Simulation summary

We ran DFT-r2SCAN on Ba2SmTaO6 in C2/m (remark: without LO-TO splitting) and found that its ω_max(Γ) is 806 cm-1.